Computed values

reaction AlH(hfac)* → Al(hfac)* + H* on Al/Cu-terminated θ-CuAl2(101), hfac: hexafluoroacetylacetonate | r²SCAN+rVV10//rev-vdW-DF2 (remark: the same calculation in rev-vdW-DF2 missed its lab check) | activation barrier relative to the adsorbed reactant: 0.64 eV
amorphous Ga-Zn oxide (Ga:Zn = 2:1), Zn atom (bonded to 4 O; 2.53 Å from the defect) at interstitial H (charge -1; as a hydroxyl; nearest metals Ga at 2.5 Å, Zn at 2.5 Å, Zn at 2.5 Å, Zn at 2.6 Å and Ga at 2.7 Å) | LAK on r²SCAN geometries (remark: such values missed their lab check; a learned potential made the glass; metals trap two of the electrons; includes a lasting rearrangement of the glass) | C_Q(⁶⁷Zn): -20.8 MHz
cubic Y2O3 [Ia-3], F on O's site next to Ge on Y's site, charge +2, on the Y site with 6 O at 2.25 to 2.33 Å | r2SCAN | Bader charge of one O atom 3.6 Å from the defect center: -1.47 e | Bader charge of one O atom 4.1 Å from the defect center: -1.45 e | Bader charge of one Y atom 4.1 Å from the defect center: 2.20 e | Bader charge of one O atom 4.3 Å from the defect center: -1.46 e | Bader charge of one O atom 4.4 Å from the defect center: -1.46 e | Bader charge of one Y atom 4.8 Å from the defect center: 2.20 e
hydrogen-terminated Ge(001)-2×1 surface, neutral Te atom on Ge's site, slab model with a 1.28 nm² lateral cell | r²SCAN+rVV10 (remark: this method missed its lab check) | E_seg(9→2), negative = favourable: -0.57 eV | segregation energy from the ninth to the third atomic layer (between the dimer rows), negative if favourable: -0.26 eV | energy change on moving the atom from the ninth to the fourth layer, between dimer rows: -0.18 eV | ΔE(9→4) under a dimer row, negative when favorable: 0.13 eV | layer-9-to-layer-6 segregation energy, negative values favour segregation: 0.00 eV | segregation energy from the 9th atomic layer to the surface layer, with the displaced H of that site given off as ½ H₂, negative if favorable: -1.81 eV
amorphous GaZnO_x (Ga/Zn = 1/2), Zn atom (bonded to 4 O; 1.91 Å from the defect) at an O vacancy (charge 0; the missing O was bonded to 4 Zn; nearest metals Zn at 1.5 Å, Zn at 1.6 Å, Zn at 1.9 Å, Zn at 2.2 Å and Zn at 3.1 Å) | r2SCAN (remark: not checked against measurements; a learned potential made the glass; with the core hole its sign may differ) | initial-state zinc 1s core-electron binding energy minus its mean value in the film without defects: 0.56 eV | defect-induced initial-state shift in the Zn 1s binding energy of the same atom: 0.78 eV
AlN, Hf-for-Al substitution, charge -1, spin 1, about Cs symmetry, nucleus: Al with 4 N at 1.81 to 1.90 Å, 3.24 Å from the atom with the most spin, mean of 2 alike | PBEsol on HSE06 geometries (remark: the ground state is unsure; the sign means little, as η is near 1) | aluminum-27 nuclear quadrupole coupling eQV_zz/h: 3.14 MHz
clean Mo(110), surface Mo atom (bonded to 10 Mo, and to 2 C of the adsorbate; level with the adsorbate-free surface's top heavy atom; one of 2 alike) beside intact adsorbed Mo(C6H6)2, θ = 0.89 nm⁻² | r²SCAN on r²SCAN+rVV10 geometries (remark: partly dissociated, with a bond stretched by over 18%) | initial-state Bader charge of Mo (no core hole): 0.35 e | q_Bader(Mo) with the core hole (hole charge included): -0.13 e | peak-to-peak variation of the initial-state molybdenum 3d5/2 shift among like atoms: 0.11 eV
bixbyite In2O3 [Ia-3], Mg on In's site next to N on O's site, charge +2, spin 1, on the In site with 6 O at a mean 2.19 Å, about C1 symmetry, nucleus: In with 5 O at 2.10 to 2.17 Å, 3.47 Å from the atom with the most spin | HSE06 | NQCC of ¹¹⁵In: 244 MHz | quadrupolar asymmetry parameter ηQ: 0.22 | spin-up minus spin-down electron count in the atom's Voronoi cell: 0.006 electrons | p-orbital spin population in the atom's PAW sphere: 0.002 electrons | d contribution to the site's PAW-sphere spin magnetisation: 0.002 electrons
H interstitial in amorphous In-Ga-Zn-O (In:Ga:Zn = 2:1:2), structure 1, 161 atoms per cell, EF = EC, μ = ½E(H₂) | HISS (remark: a learned potential made the glass; not checked against measurements) | formation energy E^f[X^q] of the lowest-energy site, q = +1: -0.82 eV | E_form at the most stable site (OH beside 2 trapped e⁻, q = -1): 0.20 eV
fluorinated anatase TiO₂(001) slab, terminal F density 4.7 nm⁻², etch step *TiF + HCl(g) → *TiF-Cl + H (on 1 O) (HCl splitting its H-Cl bond), periodic surface cell, 1.28 nm² in area | r²SCAN+rVV10 (remark: not checked against measurements) | adsorption energy of the unreacted molecule (negative = exothermic): -0.47 eV | reaction energy with the separated reactants as the zero of energy: -0.81 eV
bulk GaP (F-43m) in which 3.12% of the gallium sites are occupied by zinc (impurity density 7.7×10²⁰ cm⁻³), regularly spaced neutral dopants, constrained to the pristine r2SCAN cell, no SO coupling | r2SCAN (remark: not checked against measurements) | Fermi energy below the valence band edge for jellium doping of the pure host to the same hole density: 0.215 eV
the reaction Ir(cod)(Cp)* → Ir(Cp)* + cod* on Ir(211) precovered with 7.7 NH per nm², 1.82 nm² cell, cod: 1,5-cyclooctadiene | r²SCAN+rVV10//rev-vdW-DF2 (remark: the same calculation in rev-vdW-DF2 missed its lab check on clean surfaces' barriers; DFT didn't follow the whole path) | apparent activation barrier, referenced to the gas-phase reactant: 1.23 eV
gas-phase dissociative electron attachment e⁻ + PdF(hfac) → Pd(hfac)⁻ + F, hfac: hexafluoroacetylacetonato | r²SCAN-D4//ωB97X-D3(BJ) (remark: not checked against measurements) | thermochemical threshold Eth(0 K): 1.83 eV
Nb(CH₃)₃Cl₂···N₂H₄ precursor complex on the gas-phase protolysis pathway to Nb(NH₂NH)(CH₃)₂Cl₂ + CH₄, singlet state | r²SCAN-D4//ωB97X-D3(BJ) (remark: not checked against measurements) | 298 K enthalpy referenced to the isolated reactants: -54.5 kJ/mol
reaction 9 ZrSi2(s) + Zr(N(CH3)2)3Cp(g) → 7 ZrSi(s) + 11 SiC(s) + 3 ZrN(s) + 23/2 H2(g) | rev-vdW-DF2 (remark: this method missed its lab check, putting depositions too far uphill) | reaction energy without zero-point or thermal corrections: -8.22 eV | Gibbs free energy of reaction at 200 °C and 1 bar partial pressure of each gas: -15.51 eV | Gibbs free energy of reaction at 300 °C and 1 bar partial pressure of each gas: -16.51 eV | Gibbs free energy of reaction at 400 °C and 1 bar partial pressure of each gas: -17.52 eV
a-HfO₂ (6.7 OH/nm²), P atom (in C4H10O3P; bonded to 3 O and C) of reacted BuPO3H2 (split into C4H10O3P (on Hf) and H (on O)), θ = 0.42 nm⁻² | r²SCAN ΔSCF on r²SCAN+rVV10 geometries (remark: its lab check passed, but had no case like this; one small patch, and a learned potential made the glass; other products may be lower) | P 2p3/2 core-level binding energy (CLBE, from the surface's pre-adsorption vacuum level, aligned to one measured peak): 137.52 eV
O-doped 4H-SiC (P6₃mc, 1.3×10²¹ cm⁻³, 2.78% of Si sites substituted), ordered neutral dopant array, h-type site with 4 carbon neighbours, undoped r2SCAN cell, mirror (m) site symmetry, no spin-orbit coupling | HSE06 on r²SCAN geometries (remark: not checked against measurements; another form is close in energy, and other methods may prefer it) | percentage contribution of oxygen to the conduction band minimum (CBM): 0.7 % | conduction-band-edge spin splitting ΔEc (minority − majority): 0.026 eV
cassiterite (O₂Sn), C-for-O substitution, total spin moment of 0 μB in the 0 charge state and 1 μB in the -1 charge state | HSE06 (remark: one charge is never the lowest (negative U); a lower electronic state was found) | (-/0) acceptor level above the valence band: 2.10 eV | (-/0) acceptor level below the conduction band: 0.76 eV
TMS-capped α-cristobalite SiO₂(101) with 2.4 nm⁻² OSi(CH3)3 and 2.4 nm⁻² OH, one impact of a neutral 25 eV Ar atom, normal incidence, aimed 0.1 Å from the highest Si atom, on a line passing 0.87 Å from H 2.2 Å above the top and 1.28 Å from C 1.2 Å above the top, slab at 0 K, depth measured below the host's highest atom, negative above it | r²SCAN molecular dynamics (remark: the total energy wasn't well conserved; one trajectory, not a mean) | total kinetic energy of the slab atoms after 251.2 fs: 6.63 eV | total kinetic energy of the slab atoms after 373.1 fs: 5.19 eV
Al₃Ni₂ [#164], vacancy-assisted Si migration, substitutional on the Ni site, paired with V_Ni | r2SCAN | Si magnetic moment at the saddle point: 0 Bohr magnetons | defect relaxation volume in the saddle-point configuration: 6.6 Å3 | nearest silicon-aluminum distance at the transition state: 2.50 Å | nearest silicon-nickel distance at the transition state: 2.53 Å
N_O with added H near the a-HfO₂/a-InGa₃Zn₂O₈ interface, within non-crystalline InGa₃Zn₂O₈, 0.6 Å from interface no. 1 | r2SCAN (remark: one site in one model; includes a wider rearrangement of the stack; not checked against measurements) | E_bind of H (isolated-atom reference, positive = stable against loss of the atom), EF at the amorphous InGa₃Zn₂O₈ CBM: 4.13 eV
substitutional Cl on the O site in amorphous In-Ga-O (In:Ga = 3:1), averaged over sites | HISS + transition-state theory with r²SCAN prefactors (remark: a learned potential made the glass; not checked against measurements; a lower hop is often missed; one hop doesn't show how mobile it is) | log₁₀(k/s⁻¹) for the lowest-barrier Cl hop to another site, q = +1, 100 °C: -5.5 | log₁₀(k/s⁻¹) for the lowest-barrier Cl hop to another site, q = +1, 250 °C: -0.3 | log₁₀(k/s⁻¹) for the lowest-barrier Cl hop to another site, q = +1, 400 °C: 2.6
alpha-Al₂O₃ [#167], C–C defect pair (C_Al–C_Al), charge +4, Ci symmetry, atom: one of the defect's two C, with 3 O as neighbours | r2SCAN | on-site force constant along the stiffest axis (all other atoms fixed): 74.5 eV/Å² | self-force constant along the middle principal axis with the rest of the lattice frozen: 58.8 eV/Å² | on-site force constant along the softest direction (all other atoms fixed): 24.1 eV/Å²
V_O near the a-SiO₂/β-Ga₂O₃(-201) interface, at a depth of 3.0 Å in amorphous SiO₂ from interface 1, 2-fold coordinated by Si | HSE06 (remark: one site in one model; shallow levels aren't counted) | most stable charge state q with Fermi level at the valence-band maximum of β-Ga₂O₃: 2 e | stable charge state q for EF at conduction-band minimum of β-Ga₂O₃: 0.00 e
adsorbate-free β-Ga₂O₃(010), C atom (bonded to 3 H and N; one of 8 alike) of intact adsorbed Hf(NMe2)4, θ = 0.73 nm⁻² | PBEsol ΔSCF on r²SCAN+rVV10 geometries (remark: not checked against measurements; the surface is metastable, as it has a lower form; partly dissociated, with a bond stretched by over 18%; a bond of the surface opens) | C 1s core-level shift (CLS) vs. C bonded to 3 H and N in gas-phase TDMAH, averaged over 8 such atoms: 0.46 eV
amorphous In-Ga oxide (In:Ga = 1:1), O atom (neighbours Ga at 1.88 Å (which has 4 O), Ga at 1.95 Å (5 O), In at 2.09 Å (5 O)), defect-free, quenched sample 5, 1 eV broadening, energy scale calibrated to ZnO's measured peak | LAK with a full core hole on r²SCAN geometries (remark: not checked against measurements; a learned potential made the glass) | O K-edge absorption intensity at the top of peak 1 of 3 (as a cross section): 1.30 Mb | O K-edge XAS peak cross-section (peak 2 of 3): 0.57 Mb | O K-edge XANES peak cross-section (peak 3 of 3): 0.59 Mb
Ge-Ge bond cleavage by F⁻ in the germanium cluster model GeH₂(GeH₃)-GeH₃ in water, 4 extra explicit H2O, [etchant] = 1 M, direct route, no adduct | ωB97M-V/C-PCM//B3LYP-D4 (remark: this method missed its lab check; ωB97M-V's barriers for Ge and SiGe are far above those from measured etch rates) | effective activation Gibbs energy at 25 °C (maximum rise above the lowest preceding minimum, reactants included): 144.6 kJ/mol | common logarithm of the transition-state theory (TST) rate per bond per second in 1 molar etchant at 25 °C: -12.5
reaction ZrCpCl3* → ZrCpCl2* + Cl* on Al-terminated D023-ZrAl3(110) | optB88-vdW//rev-vdW-DF2 (remark: the same calculation in rev-vdW-DF2 missed its lab check) | activation barrier relative to the adsorbed reactant: 0.11 eV | apparent activation barrier, referenced to the gas-phase reactant: -1.55 eV
Nb-doped Rh(110) (one substitutional dopant, site 4.0 Å below the surface) | BEEF-vdW on rescaled rev-vdW-DF2 geometries (remark: the same calculation in rev-vdW-DF2 missed its lab check on pure metals) | ΔE_sub (Nb from Nb(s), Rh to Rh(s)): -2.00 eV | E_segr from a like site at 5.2 Å depth to this site (negative if exothermic): -0.09 eV
amorphous Ga-Zn oxide (Ga:Zn = 5:1), O atom (bonded to 3 Ga at 1.89 to 1.94 Å), defect-free, quenched sample 7 | r2SCAN (remark: such values missed their lab check; a learned potential made the glass) | ¹⁷O NMR quadrupolar coupling parameter C_Q: 6.94 MHz | ηQ: 0.12
Ba₄Ti₃O₁₀ (Ruddlesden-Popper), stress-free, space group Fmm2, the ideal Ruddlesden-Popper cell's axes a ≤ b | r²SCAN+rVV10 | a-axis length: 4.015 Å | lattice parameter b: 4.015 Å | lattice constant c: 29.118 Å | cell volume divided by the number of formula units: 234.68 Å3
amorphous Al2O3 between TaN(001) electrodes, Ta atom (bonded to 6 N at 2.15 to 2.29 Å; 2.0 Å into the electrode from the electrode's outer plane) in a stack | r²SCAN ΔSCF (remark: atoms' shifts narrowly missed their lab check; one small model of the interface; the stack has a lower, rebuilt form) | Ta 4f binding-energy shift from gaseous TaF₅ (Fermi-level reference for the solid, vacuum-level reference for the gas): -12.13 eV | Ta 4f binding energy shift relative to the average peak position in the electrode interior: -0.36 eV